Computed values

KNaCa2Cl2Br4 in Amm2 | DFT (PBEsol) | cell volume per atom: 28.5 Å^3/atom
Zr4Hf4SiGe3 in I4mm | HSE06 hybrid DFT | cell volume per atom: 19.8 Å^3/atom